Simulation summary

Ca2Pt4Ga3Sn (P-4m2) by r²SCAN → 3d-projected local density of states at the Fermi level per eV per calcium atom 0.39, 5d-projected local density of states at the Fermi level per eV per platinum atom 0.26, 4s-projected local density of states at the Fermi level per eV per gallium atom 0.059, 4p-projected local density of states at the Fermi level per eV per gallium atom 0.46, 5s-projected local density of states at the Fermi level per eV per tin atom 0.046, 5p-projected local density of states at the Fermi level per eV per tin atom 0.56
EuZn13 (Fm-3c) by r²SCAN → 5d-projected local density of states at the Fermi level per eV per europium atom 0.48, 4f-projected local density of states at the Fermi level per eV per europium atom 0.22, 3d-projected local density of states at the Fermi level per eV per zinc atom 0.004
ScFe4In (F-43m) by r²SCAN → 3d-projected local density of states at the Fermi level per eV per scandium atom 0.64, 3d-projected local density of states at the Fermi level per eV per iron atom 0.82, 5s-projected local density of states at the Fermi level per eV per indium atom 0.019, 5p-projected local density of states at the Fermi level per eV per indium atom 0.55
CaCuZn11 (C2/m) by r²SCAN → 3d-projected local density of states at the Fermi level per eV per calcium atom 0.83, 3d-projected local density of states at the Fermi level per eV per copper atom 0.098, 3d-projected local density of states at the Fermi level per eV per zinc atom 0.008
Nb3Mo2Rh (P4/mmm) by r²SCAN → 4d-projected local density of states at the Fermi level per eV per niobium atom 0.43, 4d-projected local density of states at the Fermi level per eV per molybdenum atom 0.56, 4d-projected local density of states at the Fermi level per eV per rhodium atom 0.51
BaCaZn2Si2 (P-3m1) by r²SCAN → 5d-projected local density of states at the Fermi level per eV per barium atom 0.53, 3d-projected local density of states at the Fermi level per eV per calcium atom 0.12, 3d-projected local density of states at the Fermi level per eV per zinc atom 0.006, 3p-projected local density of states at the Fermi level per eV per silicon atom 0.15
LaPt3As (I4mm) by r²SCAN → 5d-projected local density of states at the Fermi level per eV per lanthanum atom 0.35, 4f-projected local density of states at the Fermi level per eV per lanthanum atom 0.076, 5d-projected local density of states at the Fermi level per eV per platinum atom 0.37, 4s-projected local density of states at the Fermi level per eV per arsenic atom 0.038, 4p-projected local density of states at the Fermi level per eV per arsenic atom 0.43
Cu8ZnGe2 (Immm) by r²SCAN → 3d-projected local density of states at the Fermi level per eV per copper atom 0.10, 3d-projected local density of states at the Fermi level per eV per zinc atom 0.006, 4s-projected local density of states at the Fermi level per eV per germanium atom 0.064, 4p-projected local density of states at the Fermi level per eV per germanium atom 0.49
La2PdPt (P2_1/m) by r²SCAN → 5d-projected local density of states at the Fermi level per eV per lanthanum atom 0.91, 4f-projected local density of states at the Fermi level per eV per lanthanum atom 0.091, 4d-projected local density of states at the Fermi level per eV per palladium atom 0.10, 5d-projected local density of states at the Fermi level per eV per platinum atom 0.11
YPd3O6 (Cmmm) by r²SCAN → 4d-projected local density of states at the Fermi level per eV per yttrium atom 0.044, 4d-projected local density of states at the Fermi level per eV per palladium atom 0.28, 2p-projected local density of states at the Fermi level per eV per oxygen atom 0.10
SrCaCuGe3 (Fmmm) by r²SCAN → 4d-projected local density of states at the Fermi level per eV per strontium atom 0.15, 3d-projected local density of states at the Fermi level per eV per calcium atom 0.17, 3d-projected local density of states at the Fermi level per eV per copper atom 0.042, 4s-projected local density of states at the Fermi level per eV per germanium atom 0.004, 4p-projected local density of states at the Fermi level per eV per germanium atom 0.15
Ba3In2Al (P2_1/c) by r²SCAN → 5d-projected local density of states at the Fermi level per eV per barium atom 0.53, 5s-projected local density of states at the Fermi level per eV per indium atom 0.021, 5p-projected local density of states at the Fermi level per eV per indium atom 0.51, 3p-projected local density of states at the Fermi level per eV per aluminum atom 0.63
Zr4InGaN2 (P-6m2) by r²SCAN → 4d-projected local density of states at the Fermi level per eV per zirconium atom 0.44, 5s-projected local density of states at the Fermi level per eV per indium atom 0.008, 5p-projected local density of states at the Fermi level per eV per indium atom 0.10, 4s-projected local density of states at the Fermi level per eV per gallium atom 0.010, 4p-projected local density of states at the Fermi level per eV per gallium atom 0.20, 2p-projected local density of states at the Fermi level per eV per nitrogen atom 0.045
CoTh2Br2 (C2/m) by r2SCAN+rVV10 → 3d-projected local density of states at the Fermi level per eV per cobalt atom 0.12, 6d-projected local density of states at the Fermi level per eV per thorium atom 0.73, 5f-projected local density of states at the Fermi level per eV per thorium atom 0.18, 4p-projected local density of states at the Fermi level per eV per bromine atom 0.050
La4As2PS (P2/m) by r2SCAN+rVV10 → 5d-projected local density of states at the Fermi level per eV per lanthanum atom 0.37, 4f-projected local density of states at the Fermi level per eV per lanthanum atom 0.053, 4s-projected local density of states at the Fermi level per eV per arsenic atom 0.001, 4p-projected local density of states at the Fermi level per eV per arsenic atom 0.064, 3p-projected local density of states at the Fermi level per eV per phosphorus atom 0.064, 3p-projected local density of states at the Fermi level per eV per sulfur atom 0.035
Hf6ON (P-31c) by r²SCAN → 5d-projected local density of states at the Fermi level per eV per hafnium atom 0.74, 2p-projected local density of states at the Fermi level per eV per oxygen atom 0.051, 2p-projected local density of states at the Fermi level per eV per nitrogen atom 0.088